First-principles data

Formula  Space group  System  Method  Remark  Result
alpha-cristobalite SiO2 (101) surface carrying 4.9 × 10¹⁴ single silanols/cm²  -  band of the bend of OH bonded to Si (mixed with the motion of the slab's own bonds; the higher in wavenumber of 2 such; one mode per cell) at the reacting site before the step O-H* + SiH3(NiPr2) → O-SiH3* + HNiPr2, 1.6 nm² surface cell  r2SCAN+rVV10  not checked against measurements  infrared intensity per cell for polarization perpendicular to the surface 6.1 km/mol
MnP-type NiSi(010) / Si-terminated fluorite NiSi2(111) junction  -  bottom layer named first, 4:9 surface-cell coincidence, residual strain ≤ 1.7%, close-packed rows at 13° to those of the preceding crystal  DFT-PBEsol  the same calculation in r2SCAN missed its lab check; an idealized interface  work of adhesion of NiSi2 on NiSi 2.35 J/m2
low-density amorphous InGaZnO4 (5.53 g/cm³)  -  O atom (bonded to 2 Ga and 1 Zn at 1.85 to 1.93 Å), quenched, defect-free, sample ID 2  LAK on r2SCAN geometries  such values missed their lab check; a learned potential made the glass  C_Q (e²qQ/h) of ¹⁷O 4.75 MHz
Pd  Fm-3m  Cl trapped at a vacancy, Cl next to 12 Pd  r2SCAN+rVV10 on rescaled r2SCAN geometries  not checked against measurements; run without spin, though r2SCAN would give the crystal moments  vacancy trapping energy of interstitial chlorine neglecting zero-point energy (positive when trapping is favorable) 3.28 eV; energy released when the vacancy captures an interstitial Cl atom (positive if exothermic, with r²SCAN zero-point correction) 3.32 eV
aqueous-phase scission of the silicon–oxygen bond in Si(OH)3-OSi(OH)3 (a molecular model for SiO2) by the HF2⁻ ion  -  no further explicit waters, etchant at 1 mol/L, associative path  LC-ωPBE-D3(BJ)/SMD//B3LYP-D4  this method missed its lab check; the change with temperature is unreliable; with so few waters the separated reactants lie too high, so the etchant seems too reactive  per-bond log10 TST rate (rate in s⁻¹) for 1 M etchant at T = 80 °C 6.1
CH2C(CH)NC(CH3)NC(CH2)CH2 dissociation into CH2C(CH2)NC(CH3)NCCH2 and CH on the Ni-terminated (100) surface of δ-Ni2Si (lattice axes b < a < c)  -  -  harmonic transition-state theory on rev-vdW-DF2  this method missed its lab check on barriers  log₁₀ of the forward rate constant k_f (s⁻¹) at 200 °C -1.3; log₁₀ of the forward rate constant k_f (s⁻¹) at 300 °C 1.3; log₁₀ of the forward rate constant k_f (s⁻¹) at 400 °C 3.1; base-10 logarithm of the per-site reverse rate constant in s⁻¹ at 300 °C and unit coverages 7.6
(102) twin in MnP-type NiSi  -  -  DFT-r2SCAN  not checked against measurements  separation work 3.50 J/m2
single ruthenium adatom on Cu(111) whose surface layer is a quarter Mg  -  -  RPBE  the same calculation in r2SCAN+rVV10 missed its lab check on metal adatoms; functionals disagree on its spin; the added element's arrangement is assumed  energy change on adsorbing an isolated atom on the surface (negative if bound) -3.581 eV